First-principles data

| Formula | Symmetry | Functional | Result |
|---|---|---|---|
| Ga4SnO8 | C2/m | GFN1-xTB (tight binding) | Voigt–Reuss–Hill shear modulus 41.34 GPa; Hill-averaged Young's modulus 110.0 GPa; Poisson's ratio (Hill) 0.330 |
| NaNbSeS | P-6m2 | PET-MAD-S 1.6 (machine-learned potential) | Voigt–Reuss–Hill shear modulus 45.70 GPa; Hill-averaged Young's modulus 113.0 GPa; elastic tensor component C11 149.9 GPa; elastic tensor component C12 51.26 GPa; elastic tensor component C13 31.13 GPa; elastic tensor component C33 122.7 GPa |
| TaW2Mo3 | Cmm2 | MACE-MPA-0 (machine-learned potential) | Voigt–Reuss–Hill shear modulus 119.1 GPa; Hill-averaged Young's modulus 318.4 GPa |
| Fe3Co4Ni | Amm2 | EAM (force field) | Voigt–Reuss–Hill shear modulus 48.87 GPa; Hill-averaged Young's modulus 133.0 GPa; Γ-point frequency of the computational cell's topmost phonon branch 305.1 cm⁻¹; mixing energy relative to Fe3Co5 and Fe3Ni5 in the Amm2 structure 0.423 meV atom⁻¹ |
| Cd3HgCl5Br3 | Cm | MACE-MPA-0+D3(BJ) (machine-learned potential) | Voigt–Reuss–Hill shear modulus 7.33 GPa; Hill-averaged Young's modulus 19.02 GPa |
| Li4Ca4SbPAs2 | Fmm2 | PET-OMAD-S (machine-learned potential) | Voigt–Reuss–Hill shear modulus 26.80 GPa; Hill-averaged Young's modulus 66.15 GPa; Γ-point frequency of the computational cell's topmost phonon branch 466.9 cm⁻¹; Poisson's ratio (Hill) 0.234; isotropic aggregate VP 4.935 km/s; speed of sound (shear waves, polycrystal) 2.908 km/s |
| ordered Al0.75In0.25P | P-43m | SevenNet-0 (machine-learned potential) | Voigt–Reuss–Hill shear modulus 33.09 GPa; Hill-averaged Young's modulus 87.32 GPa; mixing energy relative to AlP and InP in the F-43m structure 7.428 meV atom⁻¹; Poisson's ratio (Hill) 0.319; HV (empirical estimate) 4.997 GPa; isotropic aggregate VP 6.447 km/s |
| HfZrSiN4 | I212121 | MACE-MPA-0 (machine-learned potential) | Voigt–Reuss–Hill shear modulus 71.83 GPa; Hill-averaged Young's modulus 186.5 GPa; Γ-point frequency of the computational cell's topmost phonon branch 722.5 cm⁻¹; Poisson's ratio (Hill) 0.298; isotropic aggregate VP 6.135 km/s; speed of sound (shear waves, polycrystal) 3.290 km/s |
| BiSbSeTe2 | R3m | PET-OMat-S+D3(BJ) (machine-learned potential) | Voigt–Reuss–Hill shear modulus 21.98 GPa; Hill-averaged Young's modulus 56.47 GPa; elastic tensor component C11 81.94 GPa; elastic tensor component C12 25.83 GPa; elastic tensor component C13 32.99 GPa; elastic tensor component C33 52.11 GPa |
| YNbO4 | P2/c | PBEsol | Voigt–Reuss–Hill shear modulus 69.52 GPa; Hill-averaged Young's modulus 182.3 GPa; Poisson's ratio (Hill) 0.311 |
| TiSn3S4Te3Se | Cm | PET-OMAD-S (machine-learned potential) | Voigt–Reuss–Hill shear modulus 16.34 GPa; Hill-averaged Young's modulus 41.85 GPa; Γ-point frequency of the computational cell's topmost phonon branch 317.2 cm⁻¹; mixing energy relative to TiSn3S4Te4 and TiSn3S4Se4 in the C2/m structure 7.433 meV atom⁻¹; Poisson's ratio (Hill) 0.280; isotropic aggregate VP 3.176 km/s |
| KRb3Ta4O12 | Cm | SevenNet-l3i5 (machine-learned potential) | Voigt–Reuss–Hill shear modulus 26.09 GPa; Hill-averaged Young's modulus 68.76 GPa; Γ-point frequency of the computational cell's topmost phonon branch 848.2 cm⁻¹; mixing energy relative to RbTaO3 and KTaO3 in the C2/m structure -0.182 meV atom⁻¹; Poisson's ratio (Hill) 0.318; isotropic aggregate VP 4.071 km/s |
| In8AlGaP2As8 | Pm | PET-OMat-S (machine-learned potential) | Voigt–Reuss–Hill shear modulus 28.52 GPa; Hill-averaged Young's modulus 72.43 GPa; Γ-point frequency of the computational cell's topmost phonon branch 329.4 cm⁻¹; mixing energy relative to In4AlPAs4 and In4GaPAs4 in the R3m structure 0.204 meV atom⁻¹; Poisson's ratio (Hill) 0.270; HV (empirical estimate) 4.306 GPa |
| Al2Ga6PAs7 | Cm | MACE-MPA-0 (machine-learned potential) | Voigt–Reuss–Hill shear modulus 35.64 GPa; Hill-averaged Young's modulus 91.73 GPa; Γ-point frequency of the computational cell's topmost phonon branch 338.1 cm⁻¹; mixing energy relative to Ga8PAs7 and Al8PAs7 in the Cm structure 0.331 meV atom⁻¹; Poisson's ratio (Hill) 0.287; HV (empirical estimate) 5.382 GPa |
| FePtSi4 | R-3m | PET-OMat-S (machine-learned potential) | Voigt–Reuss–Hill shear modulus 45.97 GPa; Hill-averaged Young's modulus 125.3 GPa; elastic tensor component C11 203.1 GPa; elastic tensor component C12 121.5 GPa; elastic tensor component C13 123.1 GPa; elastic tensor component C33 239.1 GPa |
| IrCoGe2 | P21 | MACE-MPA-0 (machine-learned potential) | Voigt–Reuss–Hill shear modulus 53.98 GPa; Hill-averaged Young's modulus 141.3 GPa |
| In2GaAlSbAs3 | Pmm2 | PET-OMat-S (machine-learned potential) | Voigt–Reuss–Hill shear modulus 28.36 GPa; Hill-averaged Young's modulus 71.75 GPa; Γ-point frequency of the computational cell's topmost phonon branch 315.9 cm⁻¹; mixing energy relative to In2GaAlSb4 and In2GaAlAs4 in the Pmm2 structure 5.814 meV atom⁻¹; Poisson's ratio (Hill) 0.265; HV (empirical estimate) 4.282 GPa |
| ZrPbGeSiO8 | I-4 | MACE-MPA-0+D3(BJ) (machine-learned potential) | Voigt–Reuss–Hill shear modulus 68.59 GPa; Hill-averaged Young's modulus 182.9 GPa; elastic tensor component C11 314.1 GPa; elastic tensor component C12 156.5 GPa; elastic tensor component C13 123.3 GPa; elastic tensor component C33 239.0 GPa |
| CoNiAs2 | Pnnm | PET-OMat-S (machine-learned potential) | Voigt–Reuss–Hill shear modulus 55.59 GPa; Hill-averaged Young's modulus 147.6 GPa |
| Sn2SiGe7 | Cm | MACE-MPA-0 (machine-learned potential) | Voigt–Reuss–Hill shear modulus 29.22 GPa; Hill-averaged Young's modulus 75.87 GPa; Γ-point frequency of the computational cell's topmost phonon branch 323.2 cm⁻¹; mixing energy relative to SnGe4 and SnSi4 in the C2/m structure 4.787 meV atom⁻¹; Poisson's ratio (Hill) 0.298; HV (empirical estimate) 4.413 GPa |
| Cd2Hg2ZnTe5 | R3m | PET-OMAD-S (machine-learned potential) | Voigt–Reuss–Hill shear modulus 13.93 GPa; Hill-averaged Young's modulus 37.59 GPa; elastic tensor component C11 63.75 GPa; elastic tensor component C12 31.87 GPa; elastic tensor component C13 27.72 GPa; elastic tensor component C33 72.06 GPa |
| AlGa4P4Sb | Cm | PET-MAD-S 1.6 (machine-learned potential) | Voigt–Reuss–Hill shear modulus 44.11 GPa; Hill-averaged Young's modulus 109.7 GPa; Γ-point frequency of the computational cell's topmost phonon branch 426.7 cm⁻¹; mixing energy relative to Ga5P4Sb and Al5P4Sb in the Imm2 structure -8.445 meV atom⁻¹ |
| KMg2Zn2AsO3 | Amm2 | SevenNet-0 (machine-learned potential) | Voigt–Reuss–Hill shear modulus 23.74 GPa; Hill-averaged Young's modulus 62.62 GPa; Γ-point frequency of the computational cell's topmost phonon branch 550.6 cm⁻¹ |
| In2Ga2N3As | Cm | PET-OMAD-S (machine-learned potential) | Voigt–Reuss–Hill shear modulus 39.17 GPa; Hill-averaged Young's modulus 104.3 GPa; Γ-point frequency of the computational cell's topmost phonon branch 508.3 cm⁻¹; mixing energy relative to In4N3As and Ga4N3As in the Cm structure 87.16 meV atom⁻¹; Poisson's ratio (Hill) 0.331; HV (empirical estimate) 5.915 GPa |